Simulation summary

Task: estimate the r²SCAN result for Mg3GaAlN4 (Cc).
Answer: lattice constant a 9.996 Å, lattice constant b 7.230 Å and lattice constant c 5.500 Å